DFT results

1. Zr5Al3C (#193), relaxed using the r2SCAN functional: LAK ρλ along the a axis at constant λ 44.0 ×10⁻¹⁶ Ω m², ρ₀λ product along c (constant mean free path approximation) 7.10 ×10⁻¹⁶ Ω m², constant-mean-free-path ρλ (harmonic mean over the three principal axes) 16.1 ×10⁻¹⁶ Ω m²